Simulation summary

We ran HSE06 hybrid DFT on monoclinic Cl₃₄Gd₃La₉O (Pm, No. 6) and found that its calculated Eg (direct) is 5.40 eV.
When cubic BaO₈Pd₆ (Fm3̄m, No. 225) is calculated with r2SCAN meta-GGA, the heat of formation is -0.8 eV/atom.
In the lab, FeNbO4 (phase not stated) shows an optical gap of 2.05 eV (indirect, photoelectrolysis quantum efficiency). We ran HSE06 hybrid DFT on tetragonal iron orthoniobate (FeNbO₄) (I4₁md, No. 109) and found that its calculated energy gap is 3.4 eV.
We ran the study of doping limits (r²SCAN, against HSE06's band edges) on orthorhombic Cu₂GeHgS₂Te₂ (Fmm2, No. 42) and found that its EC − EF at the n-type doping limit is 0.07 eV and its p-type doping limit relative to the valence band maximum is -0.11 eV.
When Mg3Cd4Zn8SnSe16 (P-4m2) is calculated with HSEsol, the heat of formation is -0.8 eV/atom.
We ran DFT-LDA on monoclinic N₁₀Sc₈W (C2/m, No. 12) and found that its net spin moment is 0.0 μB per atom.
We ran the study of adsorption in HSE06+D4 (starting from r²SCAN's structures) on the (001) surface of LaPd2Ga2 (I4/mmm) and found that its hydrogen adsorption energy E_ads at the HSE06-D4 level is -0.53 eV, its energy of adsorption of CO from the D4-corrected HSE06 hybrid functional is -1.66 eV and its HSE06-D4 adsorption energy of H relative to that of CO is 1.14 eV.
We ran r2SCAN meta-GGA on hexagonal C₃Hf₃NZr (P6₃mc, No. 186) and found that its crystal density is 11.30 g/cm^3, its E_hull (compound itself excluded from the hull) is 54 meV/atom, its energy of cohesion is 7.83 eV/atom and its electronic DOS g(EF) is 0.23 per eV per atom.
When rhombohedral N₂YZr (R3̄m, No. 166) is calculated with r2SCAN meta-GGA, the crystal density is 6.57 g/cm^3, the E_hull (compound itself excluded from the hull) is -7 meV/atom, the energy of cohesion is 6.82 eV/atom and the electronic DOS g(EF) is 0.23 per eV per atom.
When Heᵢ in monoclinic CaFeO₁₂Si₄Sr₂ (C2, No. 5) is calculated with r2SCAN meta-GGA, the M_tot(host cell + one He atom) − M_tot(host cell) is 0.00 Bohr magnetons.
When rhombohedral C₄In₃Ta₆ (R3m, No. 160) is calculated with r2SCAN meta-GGA, the heat of formation is -0.5 eV/atom.
We ran r2SCAN meta-GGA on neutral V_Zn in orthorhombic CaCd₂Zn₃ (Cmmm, No. 65) and found that its change in total supercell magnetisation on introducing a vacancy is 0.00 Bohr magnetons.
When palmierite-type strontium orthovanadate is calculated with a learned potential, on slabs that it relaxed and DFT didn't, the average surface energy of the equilibrium crystal shape from slabs relaxed with a machine-learned potential rather than DFT is 0.80 J/m2, the Wulff area fraction of the main facet family from slabs relaxed with a machine-learning potential but not with DFT is 48 %, the flatness of the equilibrium crystal shape from slabs relaxed with a machine-learning potential rather than DFT is 1.09, the elongation of the equilibrium crystal shape from slabs relaxed with a machine-learned potential rather than DFT is 1 and the Wulff particle sphericity Ψ (surface slabs relaxed by a machine-learning force field, not DFT) is 0.94.
We ran r2SCAN meta-GGA on Lu3Bi(BO3)4 (R3) and found that its mean atomic volume is 12 Å^3/atom.
We ran r2SCAN meta-GGA on monoclinic O₄RbRhSn (P2₁/m, No. 11) and found that its heat of formation is -1.6 eV/atom.
When rhombohedral GeS₄Sb₂ (R3̄m, No. 166) is calculated with r²SCAN+rVV10, the crystal density is 4.59 g/cm^3, the E_hull (compound itself excluded from the hull) is 95 meV/atom and the energy of cohesion is 3.36 eV/atom.
We ran r2SCAN meta-GGA on the (100) surface of NiIrP6 (Pmmn) and found that its workfunction is 5.3 eV.
When the (10-17) surface of BaLaTe2 (R-3m) is calculated with r²SCAN+rVV10, the surface energy σ is 0.7 J/m2.
We ran r2SCAN meta-GGA on hexagonal Sc₃Sn (P6₃/mmc, No. 194) and found that its mean energy for a set of vacant lattice sites is 1.49 eV.
When rhombohedral LiO₄V₃ (R3̄m, No. 166) is calculated with r2SCAN meta-GGA, the G is 68 GPa and the Young's modulus is 178 GPa.
We ran r2SCAN meta-GGA on the (101) face of monoclinic Al₇CuZr₄ (P2/m, No. 10) and found that its surface energy σ is 1.9 J/m2.
When Hᵢ in trigonal Al₃Ba₃O₁₄Si₂Ta (P321, No. 150) is calculated with derived from HSE06, and from the study of a defect (r²SCAN, against HSE06's band edges), the E_form(H⁺) at the H donor level is 2.12 eV.
When monoclinic AsCrNb₁₀Te₁₅V (Pm, No. 6) is calculated with r2SCAN meta-GGA (remark: the magnetic order is undecided), the largest atomic magnetic moment is 3.47 Bohr magnetons, the saturation magnetic polarisation Js is 0.00 T, the spin polarization ratio at the Fermi energy (absolute value) is 0.00 % and the E(lowest non-FM order) − E(FM) is -16 meV per magnetic atom.
When the (0001) face of trigonal Ba₆Na₄Rb₂Sr₃Te₁₂ (P3̄m1, No. 164) is calculated with r²SCAN+rVV10, the semilocal IP is 1.58 eV and the χ (semilocal DFT) is -0.62 eV.